Simulation summary

With optB88-vdW//rev-vdW-DF2, we obtain for IrCl(CO)$_3$* dissociation to Ir(CO)$_3$* and Cl* on the Al/Ir-terminated IrAl(110) surface with 15.6 preadsorbed Ir atoms per nm² (1.02 nm² cell) (remark: the same calculation in rev-vdW-DF2 missed its lab check on clean surfaces' barriers; it may split as it lands) an energy barrier for the surface reaction from the adsorbed initial state of 0.11 eV.
Calculations on the second Si–N cleavage intermediate of SiF$_3$-NHSiH$_3$ (SiN_x cluster model) in water with HF$_2$⁻ as the attacking species (4 further explicit waters, etchant at 1 mol/L, associative path; at this point: adduct) with B3LYP-D4/C-PCM yield a distance between the central Si and the leaving N of 1.815 Å.
Calculations on a substitutional Fe impurity at the Ga site adjacent to a substitutional O impurity at the N site in wurtzite gallium nitride (#186) (in its lowest form at each charge) with HSE06 (remark: not checked against measurements) yield a ΔE$_f$ (q = +1, E$_F$ = E$_{VBM}$) at a hydrostatic volume change ΔV/V$_0$ = -1.5% of 27 meV, a ΔE$_f$ (q = +1, E$_F$ = E$_{VBM}$) at a hydrostatic volume change ΔV/V$_0$ = +1.5% of -27 meV, a change in defect formation energy at -2% biaxial strain in the (001) plane for charge state +1, with the Fermi level at the VBM of 135 meV, a change in defect formation energy at +2% biaxial strain in the (001) plane for charge state +1, with the Fermi level at the VBM of -16 meV, a change in defect formation energy at -1% strain under uniaxial stress along [100] for charge state +1, most favorable orientation, Fermi level at the VBM of 53 meV and a change in defect formation energy at +1% strain under uniaxial stress along [100] for charge state +1, most favorable orientation, Fermi level at the VBM of 7 meV.
With HSE06, we obtain for a Si vacancy with added 3 H near the interface of HfO2/SiO2 on Si0.75Ge0.25(001) strained to Si (3.1 Å into the Si0.75Ge0.25 from interface 1, the upper (001) face of Si0.75Ge0.25 against SiO2) (remark: one site in one model; the defect moves or rebonds away from this site; not checked against measurements) a binding energy (positive if bound) relative to 3 separate atoms of interstitial H 6.6 Å into the Si0.75Ge0.25 (Fermi level at mid-gap of Si0.75Ge0.25) of 6.86 eV and a binding energy (positive if bound) relative to 3 separate atoms of interstitial H 6.6 Å into the Si0.75Ge0.25 (Fermi level at the CBM of Si0.75Ge0.25) of 5.09 eV.
Calculations on an O atom (neighbours Ga at 1.83 Å (which has 4 O), Ga at 1.86 Å (4 O), In at 2.17 Å (5 O); 2.64 Å from the defect) at an O vacancy (charge 0; the missing O was bonded to 2 In and 2 Ga; nearest metals Ga at 1.5 Å, In at 1.8 Å, In at 2.2 Å, Ga at 2.5 Å and Ga at 3.7 Å) in a-InGaO (In:Ga = 1:2) (1 eV broadening, energy scale calibrated to ZnO's measured peak) with r2SCAN with half a core hole (remark: such values missed their lab check; a learned potential made the glass) yield an O K-edge XANES onset energy at σ = 0.25 Mb of 532.47 eV, a centroid energy of the O K-edge absorption spectrum between 528 and 548 eV of 538.73 eV, a photon energy of the 1st of 4 absorption maxima at the oxygen K edge of 533.9 eV, a position of the 2nd of 4 oxygen K-edge absorption peaks of 535.7 eV, an O K-edge photoabsorption peak location (no. 3 of 4) of 537.8 eV and an oxygen K-edge absorption peak energy (4th of 4 peaks) of 539.8 eV.
With r²SCAN, we obtain for La on Hf's site next to Y on Hf's site in HfZrO4 (Pc) (polar orthorhombic phase, Hf and Zr in alternate (001) planes, charge 0) a net atomic charge from Bader analysis for one O atom 1.5 Å from the center of the defect of -0.75 e, a net atomic charge from Bader analysis for one O atom 1.8 Å from the center of the defect of -1.35 e, a net atomic charge from Bader analysis for one O atom 2.2 Å from the center of the defect of -1.35 e, a net atomic charge from Bader analysis for one O atom 2.7 Å from the center of the defect of -0.76 e, a net atomic charge from Bader analysis for one O atom 2.8 Å from the center of the defect of -1.32 e and an average partial charge from Bader analysis of 2 oxygen atoms 2.9 Å away from the defect center of -1.31 e.
Calculations on the formation of Al(CH$_3$CH)(C$_2$H$_5$)$_2$ and HF from Al(C$_2$H$_5$)$_3$ and a free F atom via gas-phase abstraction with r2SCAN-D4//ωB97X-D3(BJ) (remark: the same calculation in ωB97M-V missed its lab check on activation energies; the saddle lies below the separated products) yield an enthalpic barrier at 298 K from infinitely separated reactants along the doublet reaction path of -216.7 kJ mol⁻¹.
With HISS + one-dimensional multiphonon theory with HSE06 coupling, we obtain for a substitutional Pd impurity at the Mg site in B1 magnesium oxide (net spin 1 μB at charge -1 and 0 μB at charge -2) (remark: depends on where the coupling is taken; such values missed their lab check badly, and real capture can be far faster) a direct multiphonon electron capture cross-section at 300 K, charge state -1 of 6e-18 cm².
With r²SCAN, we obtain for a substitutional P impurity at the Si site adjacent to a Si vacancy in hafnium silicate (HfSiO$_4$) (#141) (charge 0, C1 symmetry, local vibrational mode: the highest of 2, mainly a stretch of O-O) (remark: may lie within the host's longitudinal optical band) a mode kinetic energy fraction on the defect O of 0.47, a squared amplitude of the normalized mass-weighted eigenvector on one O atom at a distance of 1.32 Å from the defect O of 0.43 and an angle between the c axis and the displacement of the defect O atom of 31 degrees.
Calculations on the reaction 1/2 I2(g) → I(surface) on initially bare InP(110), after adsorbing 4.1 I per nm² (1.47 nm² cell) with RPBE//r2SCAN+rVV10 (remark: r2SCAN+rVV10 missed its lab check on metals; a rebuilt layer, which a real surface needn't reach) yield a coverage-averaged reaction energy, 0 → this coverage of -0.90 eV and an average reaction energy from 2.7 per nm² to this coverage of -0.86 eV.
Calculations on a Ge dangling bond with mixed back-bonding (two Si, one Ge) near SiO$_2$-covered relaxed Si$_{0.5}$Ge$_{0.5}$(001) (0.5 Å into the Si0.5Ge0.5 from interface 2, total charge +1, reaction: Ge-H + H in a bond of the channel → bare Ge + H2) with r2SCAN + transition-state theory with a kT/h prefactor (remark: one path at one site in one model; the same calculation in HSE06 missed its lab check) yield a log10 of the ZPE-corrected reverse rate constant in s⁻¹ at 125 °C of 2.0 and a log10 of the ZPE-corrected reverse rate constant in s⁻¹ at 400 °C of 6.7.
Calculations on Li on Bi's site in Aurivillius-phase SrBi2Ta2O9 (Cmc21) with DD-RSH-CAM (remark: this charge state isn't settled) yield a Li–O nearest-neighbour bond length for charge +3 of 1.89 Å, a Li off-site displacement, q = +3 of 1.52 Å, a Li–O nearest-neighbour bond length for charge +2 of 1.88 Å, a Li off-site displacement, q = +2 of 1.64 Å, a Li–O nearest-neighbour bond length for charge -2 of 1.91 Å and a Li off-site displacement, q = -2 of 0.77 Å.